Simulation summary

- thermally activated (plasma-free) ALD of NiSi on NiSi(111) exposing both Ni and Si, half-cycles in the order Ni(CH₂CHCH₂)₂, SiH₂I₂, doses: 10 Pa for 2 s then 100 Pa for 10 s, with 5 s purges: a mean-field microkinetic model on optB88-vdW//rev-vdW-DF2 (worse than guessing on published processes) (remark: this model missed its lab check; growth from the precursor alone may be false; the model has no sink for the precursor's carbon, so any that stays limits growth; some by-products' volatility is assumed; self-limited growth, with solid C favoured; the amount may depend on the film's assumed reach; the precursor alone deposits more if its residues can form a compound) net areal density of Ni atoms added per cycle at 400 °C 26 atoms/nm², net areal density of Si atoms added per cycle at 400 °C 26 atoms/nm²
- thermal ALD of Ni on an Ni(111) substrate with sequential NiCp2 and H₂ exposures, NiCp2 first, doses: 10 Pa for 2 s then 100 Pa for 10 s, with 5 s purges: a mean-field microkinetic model on rev-vdW-DF2 (worse than guessing on published processes) (remark: this model missed its lab check; the model has no sink for the precursor's carbon, so any that stays limits growth; self-limited growth, with solid C favoured) net areal density of Ni atoms added per cycle at 200 °C 0.34 atoms/nm²